Simulation summary

formula	symmetry	theory	electron band mass [mₑ]
GeSi₄Sn	Imm2, orthorhombic	r²SCAN	0.29